Calculated properties

r2SCAN run on Mg2ZnO3 (I4/mmm), at 16 GPa finished: length of lattice vector a = 2.914 Å, lattice parameter c = 12.35 Å, density = 5.131 g/cm^3, avg. NN distance rNN = 2.046 Å, min. Mg–1NN distance = 2.041 Å, largest Mg–ligand distance in the first coordination shell = 2.061 Å